Hf2SnS5Se (P3m1), +3% biaxial strain in the (0001) plane by HSE06+D3 → calculated smallest direct gap 2.288 eV, hole mass (harmonic mean over directions) 0.346 m_e, mean in-plane stress, positive in tension 4.375 GPa
Pt4WNb3Si4 (No. 6) by LDA → density of states within about 0.4 eV of the Fermi level 0.557 states/eV per atom
GeSnC (No. 13) by HSE06 → calculated band gap 0.00 eV
La4PSbAs2 (Cmmm), -1.5% biaxial strain in the (001) plane by CHGNet 0.3.0 (machine-learned potential) → volume 29.6 Å³ per atom